* Ti3GeO7 in P21/m: r2SCAN+U Ti–O nearest-neighbor distance 1.76 Å, Ge–O nearest-neighbor distance 1.85 Å
* AlCu4Ga3Se8 in No. 1: DFT-r2SCAN static dielectric constant κ 11
* Ba5Bi3F in No. 140: r2SCAN+rVV10 per-axis rms displacement of Ba atoms from equilibrium at 0 K 0.046 Å, per-axis rms displacement of Bi atoms from equilibrium at 0 K 0.039 Å, per-axis rms displacement of F atoms from equilibrium at 0 K 0.068 Å
* Ba3Sn2Sr in No. 72: r2SCAN + SOC (remark: The undoped crystal's own electrons and holes change the coefficient by 10 μV/K or more up to 10¹⁸ per cm³ at 300 K, up to 10¹⁹ at 600 K and up to 10²⁰ at 900 K, and the second set's often at heavier doping and lower temperature too. Those values hang on the gap, and on giving electrons and holes the same relaxation time. r2SCAN usually makes a gap too narrow. HSE06 gives these bands a gap of 0.28 eV) intrinsic carrier conc. (T = 300 K) 1.9e+17 per cm³, intrinsic carrier conc. (T = 600 K) 5.1e+18 per cm³, intrinsic carrier conc. (T = 900 K) 2.6e+19 per cm³
* CeRbSe2 in No. 166: r2SCAN+rVV10 max. phonon frequency 196 cm⁻¹, frequency of the highest longitudinal optical (LO) mode at the Γ point 196 cm⁻¹, first moment of the normalized phonon density of states 108 cm⁻¹, θ_D (from mean phonon frequency) 206 K, maximum phonon gap width Δω_max 0 cm⁻¹, zero-point energy correction 20.0 meV atom⁻¹
* GeSi7Ti4 in No. 2: DFT-PBEsol highest phonon energy ħω_max 56 meV
* antiperovskite Mn3NPd: DFT-r2SCAN max. phonon frequency 613 cm⁻¹, first moment of the normalized phonon density of states 244 cm⁻¹, θ_D (from mean phonon frequency) 468 K, maximum phonon gap width Δω_max 72 cm⁻¹, zero-point energy correction 45.3 meV atom⁻¹, specific isochoric heat capacity c_v at T = 298 K 0.380 kJ/(kg K)
* ZrMoN in P4/nmm: DFT-r2SCAN ω_p (E ∥ a) 5.2 eV, ħω_p,c 4.7 eV